With r2SCAN+rVV10, we obtain for the (201̄) surface of monoclinic Ag₂Ga₂TeSe₃ (C2, No. 5) (Ag termination above Se and, on the other side, Se termination above Ga) a mean surface energy of 0.45 J/m² and a mean tensile surface stress averaged over directions of 0.0 N/m.
Calculations on the (101) surface of BaPd2SbP (I4/mmm) (ending in Pd over Ba and, on the other side, ending in Ba over P) with r2SCAN yield a mean surface energy of 0.89 J/m² and a mean tensile surface stress averaged over directions of 1.1 N/m.
Calculations on the (101) surface of tetragonal BaAg₂Ge₂ (I4/mmm, No. 139) (Ag termination above Ge and, on the other side, Ba termination above Ag) with r2SCAN yield a mean surface energy of 0.86 J/m² and a mean tensile surface stress averaged over directions of 0.8 N/m.
With r2SCAN, we obtain for the (110) surface of orthorhombic calcium titanium oxide (Cmcm, No. 63) (2 O termination above O and, on the other side, 2 O termination above O and Ca) a mean surface energy of 1.12 J/m² and a mean tensile surface stress averaged over directions of 1.3 N/m.